[HSE06] triclinic C16H22O2 (space group No. 2): calculated direct gap E_g^dir = 5.16 eV, calculated band gap with SOC = 5.16 eV
[r2SCAN] monoclinic Ga3 V8 (space group No. 12): volume per atom = 14 Å³/atom
[r2SCAN] tetragonal Cu1 Rh1 Ti2 (space group No. 123): hyperbolic bandwidth = 0.00 eV, avg. Im ε_inter for λ from 800 to 2500 nm = 47
[r2SCAN+rVV10] monoclinic Np1 Rb2 Sc2 Se6 (space group No. 12): 4p orbital population per Rb atom (occupied states) = 6.0, DOS-weighted average of E − E_VBM over occupied Rb 4p states = -10.58 eV, 3d orbital population per Sc atom (occupied states) = 1.6, 6d orbital population per Np atom (occupied states) = 2.3, 5f orbital population per Np atom (occupied states) = 4.0, DOS-weighted average of E − E_VBM over occupied Np 5f states = -0.47 eV
[r2SCAN] rhombohedral Ag2 Ba1 In4 Rh1 (space group No. 166): volume-specific absorption cross-section σ_abs/V of a small sphere in H₂O (400–700 nm) = 20 μm²/μm³, volume-specific absorption cross-section σ_abs/V of a small sphere in H₂O (700–1350 nm) = 5.7 μm²/μm³
[r2SCAN] tetragonal Cu1 Hf4 Ru1 (space group No. 123): mean Bader atomic volume of hafnium = 17.6 Å^3, mean Bader atomic volume of ruthenium = 21.9 Å^3, mean Bader atomic volume of copper = 18.9 Å^3
[r2SCAN+rVV10] monoclinic Cs1 La1 S4 Ti1 (space group No. 11): E_f = -1.9 eV/atom
[r2SCAN] orthorhombic Er1 Pt1 Si1 (space group No. 62): nearest-neighbour bond length d(Pt–Si) = 2.48 Å, nearest-neighbour bond length d(Er–Si) = 2.94 Å
[r2SCAN+U] TlCdCrF6 (space group Imma): 6s orbital population per Tl atom (occupied states) = 1.9, DOS-weighted average of E − E_VBM over occupied Tl 6s states = -2.41 eV, 6p orbital population per Tl atom (occupied states) = 0.3, DOS-weighted average of E − E_VBM over occupied Tl 6p states = -3.56 eV, 4d orbital population per Cd atom (occupied states) = 10, DOS-weighted average of E − E_VBM over occupied Cd 4d states = -6.59 eV
[r2SCAN] orthorhombic Ge6 Nb1 V2 (space group No. 21): E_f = -0.2 eV/atom
[r2SCAN] Y2Au5Si3 (space group Cmc21): D(E_F) with spin-orbit interaction = 0.24 per eV per atom
[r2SCAN] tetragonal Cu1 Pd1 Pt4 (space group No. 123): R at λ = 450 nm = 67 %, R at λ = 550 nm = 73 %, R at λ = 633 nm = 76 %, R at λ = 650 nm = 76 %
[r2SCAN] rhombohedral Co2 Sn3 Te3 (space group No. 148): modulus of rigidity (G) = 56.1 GPa, tensile modulus = 136 GPa, transverse contraction ratio = 0.22, volumetric mass density = 7.46 g cm⁻³, K = 79.7 GPa, universal anisotropy factor A_U = 0.21; vs measured: CoSn1.5Te1.5 (alloy, trigonal, R-3): density = 7.5 g/cm³ (calculated from X-ray cell)
[HSE06] K2Sn3Br8 (space group C2/m): calculated E_gap = 3.2 eV
[r2SCAN+rVV10] tetragonal Cl4 O1 Pu1 (space group No. 87): in-plane (ab) hole effective mass = 9.2 m_0, hole effective mass along c = 21 m_0
[r2SCAN] monoclinic Al1 Si4 Y4 (space group No. 12): E_f = -0.8 eV/atom